[LDA] ordered Ga0.75Al0.25P0.5Sb0.5 (C2), neutral Al monovacancy, vs. pure elements, 32 atoms/cell (remark: doubtful: it includes the strain energy of another functional's geometry): formation energy E_f = 3.19 eV
[optB88-vdW] (11-20)-oriented AlBAs2 surface (R3m), slab thickness = 7.3 Å: conduction band minimum below the vacuum level = 4.37 eV
[optB88-vdW] VAgLiKO4 (I-4): calculated bandgap energy = 2.65 eV
[LDA] Bi2ZnK2Cs2 (R-3m): average volume per atom = 44.2 Å^3/atom
[r²SCAN] (001)-oriented BiIrP surface (P2_1/c), slab thickness = 5.9 Å: mean nearest-neighbour distance = 2.393 angstrom, height difference between the highest and lowest nuclei in the film = 4.466 angstrom, separation of the closest pair of atoms = 2.207 angstrom
[vdW-DF2] YCuZn (P-62m), (10-10) surface, 6.1 Å film: near-Fermi-level density of states (DOS, window half-width ≈ 0.2 eV) = 1.022 states/eV per atom
[TASK] CdRb2F4 (I4/mmm): calculated min. direct gap = 7.442 eV
[HSE03] Bi3SbGa2Te9 (Cm), sheet, 2 layers: calculated min. direct gap = 0.750 eV
[GGA-PBEsol] Ag2SiS3 (Cc), Ag-site Pt (site 1 of 2), site fraction 1/12: unit-cell parameter a = 6.631 angstrom, lattice constant b = 11.99 angstrom, unit-cell edge length c = 6.404 angstrom, average distance from the dopant site to its 4 nearest neighbors = 2.432 angstrom, relative change in volume per atom = -0.236 %
[r²SCAN] Ga2AlIn3N5As (Cm): average distance from Ga to its 3 nearest neighbors = 2.057 angstrom, average distance from Al to its 3 nearest neighbors = 1.991 angstrom
[LDA] Ga5Au2, (001) film, thickness t ≈ 10 Å (ordered-cell indices): workfunction = 4.41 eV
[HSE03] PtRh2Y (C2/m), Pt-site Co (site 1 of 2), site fraction 1/9: near-Fermi-level density of states (DOS, window half-width ≈ 0.4 eV) = 0.525 states/eV per atom, spin polarization near the Fermi level = -1.70 %, total spin moment per cell = 1.548 μB, largest atomic spin magnetic moment = 2.178 μB
[GGA-PBEsol] D022 VAl3 (I4/mmm), Zn substituting for Al (site 2 of 2), 1 in 27: ΔE_sub = 0.29 eV
[r²SCAN] M-type GdTaO4 (C2/c), Eu substituting for Gd, 1 in 4: total spin moment per cell = 27 μB, largest atomic spin magnetic moment = 6.751 μB
[HSE] (11-20)-oriented InCu2LaO4 surface (P-3m1), slab thickness = 9.0 Å: calculated bandgap energy = 1.82 eV
[HSE] arsenopyrite-type rhodium diphosphide (remark: doubtful: it includes the strain energy of another functional's geometry): heat of formation = -0.86 eV per atom